DFT results

With DFT (PBEsol), we obtain for a (101)-cut slab of PdAuAl4 (around 14 Å thick, {111} surface in the parent cubic setting, substitutional Ga on the outermost Al sites) a work function Φ of 4.48 eV.
With r2SCAN+rVV10, we obtain for the (100) surface of MoRu2Ni (Imm2) (4.1 Å film) a work function Φ of 4.38 eV.
With hybrid DFT (HSE06), we obtain for the (100) surface of Pd7In (I4/mmm) (7.8 Å film) a work function Φ of 4.95 eV.
With DFT (r2SCAN), we obtain for a (111) film of K2VBr6 (about 12 Å thick (on the ordered crystal's own axes)) a work function Φ of 5.92 eV.
Calculations on the (11-20) surface of Sr3Ca5 (R-3m) (10.0 Å thick layer) with DFT (PBEsol) yield a work function Φ of 2.72 eV.
With DFT (PBEsol), we obtain for the (10-10) surface of ZrTaAlC (P6_3mc) (10.9 Å thick layer) a work function Φ of 3.97 eV.
With DFT (r2SCAN), we obtain for the (110) surface of CdS (P4_2/mnm) (12.5 Å thick layer) (remark: doubtful) a work function Φ of 4.88 eV. In experiments on CdS (P63mc), the work function is 4.7 eV.
With N12, we obtain for Br incorporated on the Se sublattice (BrSe) in a sheet of CdPSe2S (on 1 of 12 sublattice sites) (remark: doubtful) a work function Φ of 5.15 eV.
With vdW-DF-C09, we obtain for the (110) surface of Zr2Ta2Rh (I4/mmm) (7.0 Å thick layer) a work function Φ of 3.78 eV.
Calculations on the (0001) surface of Nb2W5 (R-3m) (12.9 Å film) with mBEEF yield a work function Φ of 4.22 eV.
Calculations on the (111) surface of Ca6Mg2N (Fm-3m) (17.7 Å thick layer) with HSEsol yield a work function Φ of 3.30 eV.
Calculations on the (10-10) surface of Y2ZrN3 (P-3m1) (11.6 Å thick layer) with vdW-DF3-opt2 yield a work function Φ of 3.63 eV.
Calculations on the (11-20) surface of PtNiF2 (R-3m) (7.0 Å film) with DFT (PBEsol) yield a work function Φ of 5.13 eV.
With r2SCAN+D3(BJ), we obtain for the (110) surface of ScPdAuZn (F-43m) (6.8 Å film) a work function Φ of 4.08 eV.
With TASK, we obtain for a freestanding sheet of TaTe3 (P2_1/m) (1 ML) a work function Φ of 4.27 eV.
Calculations on the (10-10) surface of La3Pt2NiIn3 (P-62m) (6.6 Å thick layer) with DFT (PBEsol) yield a work function Φ of 2.75 eV.
Calculations on the (110) surface of Pt3Au (P4/mmm) (3.9 Å film) with DFT (r2SCAN) yield a work function Φ of 5.71 eV.
With DFT (LDA), we obtain for the (11-20) surface of BaPd2Ga (P6_3/mmc) (8.8 Å thick layer) a work function Φ of 2.86 eV.
With DFT (r2SCAN), we obtain for the (110) surface of Nb2CrMn (Fm-3m) (4.3 Å thick layer) a work function Φ of 4.40 eV.
With SG4, we obtain for the (010) surface of TiW2AgAl5 (Fmm2) (20.2 Å thick layer) a work function Φ of 4.40 eV.
With HISS, we obtain for the (010) surface of Sc5Bi (Cmmm) (7.0 Å film) a work function Φ of 3.83 eV.
With DFT (LDA), we obtain for N substituting for O in a sheet of CdSn2O2Br2 (25% N) (remark: doubtful) a work function Φ of 5.86 eV.
Calculations on the (11-20) surface of ZnSn2Bi (R3m) (4.4 Å thick layer) with DFT (PBEsol) (remark: doubtful) yield a work function Φ of 4.24 eV.
With hybrid DFT (HSE06), we obtain for the (001) surface of Sc5ZrRu6 (Immm) (20.2 Å film) a work function Φ of 4.00 eV.